Simulation summary

| crystal | space group | case | functional | result |
|---|---|---|---|---|
| CuZr | Pm-3m, #221 | biaxial ε∥ = -0.75%, (001) plane | DFT-PBE | density of states N(E) averaged over approximately EF ± 0.2 eV 1.407 states/eV per atom; mean carrier speed at the Fermi energy 2.909 10⁵ m/s; energy difference ΔE with respect to the unstrained lattice 0.095 meV per atom |
| Co3PbC | Pm-3m | - | DFT-r2SCAN | density of states N(E) averaged over approximately EF ± 0.2 eV 0.471 states/eV per atom; spin polarisation near the Fermi level 4.45 %; max. atomic spin moment ms 1.096 Bohr magnetons |
| FIn2P | P4/nmm, #129 | - | DFT-PBEsol | density of states N(E) averaged over approximately EF ± 0.2 eV 0.206 states/eV per atom |
| SnGe3 | P-4m2 | -1% biaxial strain in the (110) plane | DFT-PBEsol | density of states N(E) averaged over approximately EF ± 0.2 eV 0.052 states/eV per atom; energy difference ΔE with respect to the unstrained lattice 1.735 meV per atom; mean in-plane stress σ∥ (positive = tensile) -1.048 GPa |